Calculated properties

With r²SCAN, we obtain for C2Hf3Zn (No. 194) an ωp of 3.76 eV, a square root of the mean-square Fermi velocity of 5.56 ×10⁵ m/s, an interconnect figure of merit ρλ of 19.7 ×10⁻¹⁶ Ω m², a minimum plasma frequency of 2.05 eV, a maximum plasma frequency of 4.37 eV and a figure of merit ρλ along the optimal transport axis of 14.8 ×10⁻¹⁶ Ω m².